Simulation summary

Compound & Space group & System & Method & Remark & Result \\
\hline
Cl2IK & #194 & - & HSE06+BSE & - & electron–hole binding energy of the lowest direct excitonic state 2.486 eV \\
C2CuV4Zn & #187 & - & SOGGA11 & - & average volume per atom 12.4 Å³/atom \\
PSn2Ti3Zr3 & #189 & - & BEEF-vdW & - & DOS within ~0.2 eV of E_F 0.435 states/eV per atom \\
Ba4GeS5 & #79 & - & PBEsol & - & m_e* 0.48 m_e \\
La2P2PdPt & #187 & - & BLYP & - & average volume per atom 22.8 Å³/atom \\
stannite Ag2CdGeSe4 & - & - & MACE-MPA-0 (machine-learned potential) & - & compression modulus 42 GPa \\
NbV4Zr & #216 & - & HSE06 & - & DOS within ~0.2 eV of E_F 1.449 states/eV per atom \\
CaF4Pb & #123 & - & HSE06 & - & crystallographic density D_x 5.746 g/cm^3; average nearest-neighbour interatomic distance 2.436 angstrom; average distance from Ca to its 8 nearest neighbors 2.415 angstrom; average distance from Pb to its 8 nearest neighbors 2.539 angstrom \\
Mn2CoZn & P4mm & -0.75% biaxial strain in the (100) plane & PBEsol & doubtful & DOS within ~0.2 eV of E_F 0.941 states/eV per atom; average band velocity magnitude at E_F 1.450 10⁵ m/s; degree of spin polarisation around E_F 63.54 %; max. atomic spin moment m_s 2.208 μ_B; strain-induced change in total energy 0.741 meV atom⁻¹; half-trace of the in-plane stress tensor (compression negative) -1.292 GPa \\
Pt3Si & #140 & - & r2SCAN & - & DOS within ~0.4 eV of E_F 0.344 states/eV per atom; highest zone-center phonon frequency of the computed cell 398.7 cm-1 \\
Lu2InBiO6 & R3 & - & PBEsol & - & elastic stiffness coefficient c13 104.7 GPa; elastic stiffness coefficient c33 166.9 GPa; elastic stiffness coefficient c44 58.56 GPa; Poisson's ratio (Voigt–Reuss–Hill average) 0.333; speed of sound (longitudinal, polycrystalline) 4.903 km/s; shear sound speed (polycrystalline) 2.455 km/s \\
BInPtRh2 & #123 & - & PBEsol & - & shear modulus (VRH average) 77.55 GPa; E_VRH 208.0 GPa; elastic stiffness coefficient c11 366.2 GPa; elastic stiffness coefficient c12 143.6 GPa; elastic stiffness coefficient c13 132.4 GPa; elastic stiffness coefficient c33 412.4 GPa \\